Computed values

α-Ga2O3 [R-3c], +2.4% biaxial strain in the (10-10) plane / B3PW91 / theoretical VBM–CBM gap 4.43 eV [experiment: unstrained Ga2O3 (α, corundum, R-3c): band gap = 5.1 eV]
WPt3S8 [C2/m] / SOGGA / theoretical VBM–CBM gap 0.00 eV
NiCo2Fe [I-4m2, tetragonal], -0.8% isotropic strain within the (001) plane / HISS / theoretical VBM–CBM gap 0.00 eV
InSeCl7 [P1, triclinic], under 4 GPa pressure / HSE06+D3 / theoretical VBM–CBM gap 4.12 eV
Al2In3Sb3As2 [Cm, monoclinic] / WC / theoretical VBM–CBM gap 0.00 eV
Pt3Se [Cmcm, orthorhombic] / v2-sregTM / theoretical VBM–CBM gap 0.00 eV
Ni4Ti2ZrHfSi4 [Cm, monoclinic] / v2-sregTM / theoretical VBM–CBM gap 0.00 eV
TiAg2Cl6 [R-3, rhombohedral], lattice fixed to that of Ag2ZrCl6 / RS-DDH / theoretical VBM–CBM gap 2.99 eV